beta-Ga2O3, Sn-on-Ga substitution, on the 4i site with 6 O neighbours at a mean 2.00 Å by r²SCAN → minimum Sn–O interatomic distance in charge state +1 2.02 Å, Δr(Sn) from the lattice site, q = +1 0.01 Å
rutile (TiO2), Sn-on-Ti substitution by DD-RSH-CAM → minimum Sn–O interatomic distance in charge state +2 1.93 Å, Δr(Sn) from the lattice site, q = +2 0.29 Å, minimum Sn–O interatomic distance in charge state +1 2.00 Å, Δr(Sn) from the lattice site, q = +1 0.09 Å, minimum Sn–O interatomic distance in charge state 0 2.03 Å, Δr(Sn) from the lattice site, q = 0 0.00 Å